The etch step (*Ge)3GeBr + HF(g) → (*Ge)3GeF + HBr(g) (HF replacing Br) on Ge(111):Br with one Br per top Ge (cell area 1.25 nm²) was studied in rev-vdW-DF2//r2SCAN+rVV10 (remark: not checked against measurements), where its E_ads of the reactant prior to reaction (more negative = stronger binding) equals -0.17 eV, its energy change of reaction, separated reactants to products after desorption equals 0.48 eV, its reaction energy from the separated reactants to the adsorbed products, before desorption equals 0.23 eV and its product desorption energy equals 0.26 eV.
N_O in rock-salt magnesium oxide (total magnetic moment 1 μB for q = 0 and 0 μB for q = -1) was studied in DD-r2SCAN + one-dimensional multiphonon theory with HSE06 coupling (remark: the carrier changes its orbital on the way; from an extrapolated curve; other routes probably dominate; such values missed their lab check badly, and real capture can be far faster), where its hole capture cross-section σ_p at 300 K via direct multiphonon emission, defect charge q = -1 before capture equals 4.1e-21 cm².
the reaction Ru(CH3NC(CH3)NCH2)* → Ru* + CH3NC(CH3)NCH2* on Al/Ru-terminated RuAl(110) was studied in r2SCAN+rVV10//rev-vdW-DF2 (remark: this method puts whole depositions too far uphill; the slab's lower magnetic state isn't used), where its reaction energy with each species adsorbed separately equals 0.13 eV.
An In atom (with a share of the trapped electrons; neighbours O at 2.09, 2.09, 2.29 and 2.30 Å; nearest metal In at 2.84 Å; 2.01 Å from the defect) at an O vacancy holding one H (charge -1; as H on metal; the missing O was bonded to 2 In and 2 Zn; nearest metals In at 1.6 Å, In at 2.0 Å, Zn at 2.1 Å, Zn at 3.2 Å and Zn at 3.5 Å) in a-In–Ga–Zn–O with cation ratio In:Ga:Zn = 5:1:3 was studied in r2SCAN meta-GGA (remark: such values missed their lab check, which had only other elements; a learned potential made the glass; metals trap two of the electrons, and in HSE06 such forms are almost never as stable as charge +1), where its ¹¹⁵In NQCC (C_Q) equals -312 MHz and its electric-field-gradient (EFG) asymmetry η equals 0.48.
Within DFT (PBEsol), the band of the torsion of OH bonded to Si (one mode per cell) at the reacting site after the step O-HfCl3* + iPrOH → O-HfCl2(OiPr)* + HCl (earlier: HfCl4 binds at O-H and loses Cl as HCl) on α-cristobalite SiO2(101) with a single-silanol density of 4.9 nm⁻² (simulation cell of 1.6 nm²) (remark: such values missed their lab check in r2SCAN+rVV10; another conformer than in r2SCAN+rVV10; the product may have lower forms) is found to have a harmonic frequency of 555 cm-1.
Within DFT (PBEsol), F GB diffusion in fcc Ir (along the Σ3(112)[1-10] STGB) (remark: the same calculation in r2SCAN missed its lab check) is found to have an activation energy Q for diffusion parallel to [1-10], incl. any defect formation of 1.85 eV, an activation energy Q for diffusion parallel to [11-1], incl. any defect formation of 3.56 eV, a change in diffusion activation energy from bulk to boundary (direction of lowest activation energy) of -1.42 eV and a Q_gb,min − Q_bulk + E_seg of -2.76 eV.
An In atom (bonded to 5 O; to 6 O without the defect; 2.27 Å from the defect) at an O vacancy (charge +2; the missing O was bonded to 2 In and 1 Ga; nearest metals In at 1.9 Å, In at 2.3 Å, Ga at 2.6 Å, Ga at 3.1 Å and In at 3.2 Å) in In-Ga-O in the amorphous phase (In:Ga at. ratio 1:1) was studied in LAK on r2SCAN geometries (remark: such values missed their lab check, which had only other elements; a learned potential made the glass), where its ¹¹⁵In NQCC (C_Q) equals -290 MHz.
polar orthorhombic (Pca21) Hf0.5Zr0.5O2 with Gd on 6.25% of the cation sites and compensating vacancies on 1.56% of the O sites ((001) film at +2% biaxial strain, one quasi-random Hf15Zr15Gd2O63 cell, uniform polarization reversal with the polar and spacer layers swapping roles) was studied in DFT (PBEsol) (remark: not checked against measurements), where its total energy change on polarization reversal with the dopant configuration frozen equals 10.6 meV per formula unit and its half the switched polarization along c equals 41.3 μC/cm2.
thermal ALD of Mo on Mo(111) using MoO2Cl2 and H2 (doses: 10 Pa for 2 s then 100 Pa for 10 s, with 5 s purges) was studied in a mean-field microkinetic model on rev-vdW-DF2 (worse than guessing on published processes) (remark: this model missed its lab check; a real surface may go on oxidising; the precursor may go on decomposing, so the real window may end far lower; the film may be impure), where its minimum temperature of the ALD window, scanned from 50 to 400 °C equals 350 °C and its high-temperature end of the ALD window for a scan from 50 to 400 °C equals 400 °C.
gaseous GeH2(OH2) (name: aquadihydridogermanium) was studied in binary-encounter-Bethe (BEB) theory on G0W0 levels//ωB97X-D3(BJ) (remark: not checked against measurements), where its total ionisation cross section σ_ion for 10 eV electrons equals 0.497 Å², its total ionisation cross section σ_ion for 12 eV electrons equals 1.31 Å², its total ionisation cross section σ_ion for 15 eV electrons equals 2.53 Å², its total ionisation cross section σ_ion for 20 eV electrons equals 4.26 Å², its total ionisation cross section σ_ion for 30 eV electrons equals 6.41 Å² and its total ionisation cross section σ_ion for 50 eV electrons equals 7.68 Å².
Within binary-encounter-Bethe (BEB) theory on G0W0 levels//ωB97X-D3(BJ), gaseous Hf(NMe2)4 (name: tetrakis(dimethylamido)hafnium (TDMAH)) (remark: not checked against measurements) is found to have a total ionisation cross section σ_ion for 50 eV electrons of 38.8 Å², a total ionisation cross section σ_ion for 70 eV electrons of 40.8 Å², a total ionisation cross section σ_ion for 100 eV electrons of 39.5 Å², a total ionisation cross section σ_ion for 200 eV electrons of 31.1 Å², a total ionisation cross section σ_ion for 500 eV electrons of 18.1 Å² and a total ionisation cross section σ_ion for 1000 eV electrons of 11.0 Å².
A C atom (in C16H40N4Ta; bonded to 3 H and C; one of 9 alike) of reacted Ta(NtBu)(NEt2)3 (turned into C16H40N4Ta (with H from the slab, on O)) on HfO2(-111) (monoclinic, hydroxylated, 2.3 terminal OH nm⁻² + 2.3 bridging OH nm⁻²) (0.57 nm⁻² coverage) was studied in HSE06 ΔSCF on r2SCAN+rVV10 geometries (remark: not checked against measurements; other products may be lower), where its core-level C 1s binding-energy shift (relative to C bonded to 3 H and C in gaseous Ta(NtBu)(NEt2)3, a mean over 9 such atoms) equals -0.09 eV.
a Ga vacancy with 3 extra H atoms near the Al2SiO5/GaN(0001) interface (interface 1 (Al2SiO5 on Ga-polar GaN(0001)), 3.5 Å into the GaN) was studied in r2SCAN meta-GGA (remark: one site in one model; shallow levels aren't counted; includes a wider rearrangement of the stack; its depth differs with its charge), where its charge state with minimum formation energy at the GaN VBM equals 6 e and its q(E_F = E_CBM), GaN equals 0.00 e.
Within PBEsol ΔSCF on r2SCAN+rVV10 geometries, an N atom (bonded to 2 C and Hf; N-C 1.45 Å, N-Hf 2.08 Å) of intact adsorbed Hf(NEtMe)4 on am-InGaZnO4 with a surface OH concentration of 6.9 per nm² (0.43 nm⁻² coverage) (remark: its lab check passed, but had no case like this; one small patch, and a learned potential made the glass; the surface is metastable, as it has a lower form; at best metastable, as a reacted form is lower) is found to have an E_B(N 1s) (adsorbate-free surface E_vac = 0, calibrated to one experimental line) of 402.37 eV.
A surface Ga atom (bonded to 3 As, and to F of the adsorbate; 0.2 Å below the adsorbate-free surface's top heavy atom) beside reacted F2 (split into F (on As) and F (on Ga)) on bare GaAs(110) (coverage 0.74 per nm²) was studied in PBEsol ΔSCF on r2SCAN+rVV10 geometries (remark: its lab check passed, but had no case like this; its calibration, in a metal, may not carry over; other products may be lower), where its E_B(Ga 2p3/2) (adsorbate-free surface E_vac = 0, calibrated to one experimental line) equals 1121.61 eV.
a freestanding (-111)-oriented monoclinic ZrO2 (P21/c) thin film with a thickness of 6 cation layers (clean surfaces, 2 Lu substituting for Zr and 1 O vacancy per 44 Å² cell, dopants in the surface cation layer) was studied in r2SCAN on r2SCAN+rVV10 geometries (remark: not checked against measurements), where its Lu incorporation energy from bixbyite Lu2O3 with monoclinic ZrO2 formed equals -0.045 eV per Lu and its ΔE_vac(doped) − ΔE_vac(undoped) with ΔE_vac taken as dopant-side face minus far face equals -0.79 eV.